Simulation summary

Compound; Symmetry; System; Method; Remark; Result
SnHf3; Pm-3m, no. 221; -; AM05; -; cell volume per atom 20.9 A^3/atom
Zr4TiAg; P4/mmm; -; PBEsol; -; "density of states within about 0.2 eV of the Fermi energy 1.144 states/eV per atom; Voigt–Reuss–Hill shear modulus 35.97 GPa; VRH Young's modulus 96.83 GPa; elastic constant C11 153.7 GPa; elastic constant C12 58.44 GPa; elastic constant C13 96.08 GPa"
CuMo3; Pm-3n, no. 223; -; MACE-MPA-0 (machine-learned potential); without LO-TO splitting; maximum zone-center phonon frequency (no LO-TO splitting) 201 1/cm
Rh5Cr; Cmmm, no. 65; -; PET-OMat-S (machine-learned potential); without LO-TO splitting; maximum zone-center phonon frequency (no LO-TO splitting) 252 1/cm
SrBaSeTe; R3m; -; r2SCAN; -; hole eff. mass (directional harmonic avg.) 0.478 m_0
Mo4N3; Cmmm, no. 65; -; PET-OMAD-S (machine-learned potential); -; softest optical mode frequency at q = 0 (negative if unstable) 191.0 1/cm
Ga2InAl2As5; Cm, no. 8; -1.2% biaxial strain in the (010) plane; r2SCAN; -; softest optical mode frequency at q = 0 (negative if unstable) 56.58 1/cm
Fe3Si; Fm-3m; -; PBEsol+DMFT; -; "largest long-lived d-shell local moment in the paramagnetic state 2.353 μ_B; instantaneous d-shell moment (maximum over sites) 2.615 μ_B"
AuRb2I; R-3m, no. 166; -; LDA; doubtful; electron effective mass 0.32 m_0
Bi2AsPSe8; P1; -; HSE06+D3(BJ); -; calculated band gap 0.91 eV
AlV2; Cmcm, no. 63; +1% biaxial strain in the (010) plane; PET-MAD-S 1.6 (machine-learned potential); -; "strain energy Es 1.191 meV per atom; mean in-plane normal stress in the tension-positive convention 1.348 GPa"
Bi4O7; P-1; -; PBEsol; -; softest optical mode frequency at q = 0 (negative if unstable) 44.78 1/cm